Simulation summary

Formula	Symmetry	Method	Remark	Result
Cd6HgS6Se	R3m	Stillinger-Weber (force field)	-	shear modulus (Hill average) 36.90 GPa; Young's modulus (Hill average) 92.03 GPa; elastic constant C11 113.3 GPa; elastic constant C12 36.10 GPa; elastic constant C13 32.54 GPa; elastic constant C33 116.4 GPa
Ti2Sn3S7Se3	P3m1	PET-OMAD-S+D3(BJ) (machine-learned potential)	-	shear modulus (Hill average) 29.42 GPa; Young's modulus (Hill average) 73.15 GPa; elastic constant C11 133.4 GPa; elastic constant C12 37.81 GPa; elastic constant C13 19.48 GPa; elastic constant C33 54.12 GPa
LuHOSe	P2₁/m, #11	DFT (PBEsol)	-	shear modulus (Hill average) 28.80 GPa; Young's modulus (Hill average) 76.08 GPa; Poisson's ratio (Hill average) 0.321; longitudinal speed of sound in a polycrystal 3.871 km/s; transverse speed of sound in a polycrystal 1.988 km/s
Hf-Zr-Mo-Cu compound HfZrMoCu	P4mm, #99	SevenNet-0 (machine-learned potential)	doubtful: it relaxed to a cell whose proportions differ from the given one's by over 8%	shear modulus (Hill average) 16.75 GPa; Young's modulus (Hill average) 47.71 GPa; elastic constant C11 164.3 GPa; elastic constant C12 106.0 GPa; elastic constant C13 93.79 GPa; elastic constant C33 98.33 GPa
SrAg2P2	I4/mmm	SevenNet-0 (machine-learned potential)	doubtful: the cell is unstable against strain in DFT	shear modulus (Hill average) 17.79 GPa; Young's modulus (Hill average) 48.89 GPa; elastic constant C11 95.92 GPa; elastic constant C12 50.90 GPa; elastic constant C13 49.10 GPa; elastic constant C33 91.47 GPa
FrCs₃Pt₂H₄ (francium cesium platinum hydride)	Amm2, #38	PET-MAD-S 1.6 (machine-learned potential)	-	shear modulus (Hill average) 5.18 GPa; Young's modulus (Hill average) 13.76 GPa; highest zone-centre vibration of the computed cell 1987 cm⁻¹; Poisson's ratio (Hill average) 0.327; longitudinal speed of sound in a polycrystal 1.798 km/s; transverse speed of sound in a polycrystal 0.911 km/s
CdZn₄Se₄Te	R3m, #160	DFT (PBEsol)	-	shear modulus (Hill average) 22.85 GPa; Young's modulus (Hill average) 60.50 GPa; elastic constant C11 90.98 GPa; elastic constant C12 40.43 GPa; elastic constant C13 36.35 GPa; elastic constant C33 108.3 GPa
Mo-Ag compound MoAg₈	I4/mmm, #139	SevenNet-l3i5 (machine-learned potential)	-	shear modulus (Hill average) 27.54 GPa; Young's modulus (Hill average) 75.33 GPa; elastic constant C11 137.6 GPa; elastic constant C12 67.13 GPa; elastic constant C13 83.68 GPa; elastic constant C33 111.3 GPa